r²SCAN gives palmierite-type strontium orthovanadate (-1.2% biaxial strain in the (0001) plane) a strain along the (0001) plane normal of 0.772 %.

r²SCAN predicts that rhombohedral MgCdSSe [R3m] (-0.75% biaxial strain in the (0001) plane) has a strain along the (0001) plane normal of 0.613 %.

r²SCAN predicts that rhombohedral NiCoO2 [R-3m] (+1.2% biaxial strain in the (0001) plane) has a strain along the (0001) plane normal of -0.576 %.

r²SCAN gives SnSi7 [P3m1] (+3.6% biaxial strain in the (0001) plane) a strain along the (0001) plane normal of -0.984 %.